Crystal & Symmetry & Case & Functional & Remark & Result & experiment \\
\hline
Ag5CuSn2 & Pm & Au substituting for Ag (site 3 of 5), 5% Au & DFT-r2SCAN & - & density of electronic states g(E) within roughly 0.4 eV on either side of the Fermi level 0.253 states/eV per atom & - \\
V$_{3}$TaNb$_{2}$C$_{6}$ & P$\bar{6}$ & - & revTPSS & doubtful: it includes the strain energy of another functional's geometry & enthalpy of mixing ΔH$_{mix}$ from the P$\bar{6}$ end members VTaC$_{2}$ and VNbC$_{2}$ 5.999 meV/atom & - \\
GaAlAs$_{2}$ & Pmn2$_{1}$ & - & DFT-PBE & - & calculated widest DOS gap near the Fermi level E$_{F}$ 0.920 eV; calculated energy gap between occupied and unoccupied states 0.920 eV & - \\
RuIrGeSi & P4mm & (110) surface, 6.2 Å film & AM05 & doubtful: it includes the strain energy of another functional's geometry & E$_{surf}$ 1.54 J m-2 & - \\
CdMgTe$_{2}$(11$\bar{2}$0) slab & P3m1 & 9.3 Å thick film & HSE06@PBE & - & calculated electronic band gap 2.67 eV & - \\
Cr2AlAs & P21 & (100) surface, 4.7 Å film & DFT-PBE & - & work function 4.16 eV & - \\
hcp Hf(0001) slab & - & 7.6 Å thick film & WC & - & density of electronic states g(E) within roughly 0.2 eV on either side of the Fermi level 1.791 states/eV per atom & - \\
TaSnS2 & P63/mmc & neutral O interstitial, 32-atom cell, from the pure elements & DFT-r2SCAN & - & ΔE$_{f}$ -2.08 eV & - \\
InGaSe$_{2}$ & R3m & $\mathrm{Sb_{Se}}$ defect (next to 3 In), 12.5% Sb doping & PBE+D3(BJ) & doubtful & net spin magnetization integrated over the cell 0.343 μB; highest spin magnetic moment among all atomic sites 0.076 μB & - \\
AgSO$_{3}$F & C2/m & - & SevenNet-l3i5+D3(BJ) (machine-learned potential) & without LO-TO splitting & ω$_{max}$(Γ) 1197 1/cm & - \\
wurtzite InN & P63mc & - & DFT-r2SCAN & - & a-axis length 3.551 Å; unit-cell parameter c 5.728 Å; D$_{calc}$ 6.840 g cm⁻³; mean nearest-neighbour (NN) spacing 2.163 Å; shortest interatomic distance 2.163 Å & a = 3.533, c = 5.693 Å (hexagonal), density 6.88 g/cm³ (hexagonal, 298 K) \\
CdZn$_{2}$Te$_{3}$ & P6$_{3}$mc & $\mathrm{In_{Zn}}$ defect (site 1 of 2), substitution level 1/12 & optB88-vdW & doubtful: it includes the strain energy of another functional's geometry & ΔE$_{sub}$ 0.86 eV & - \\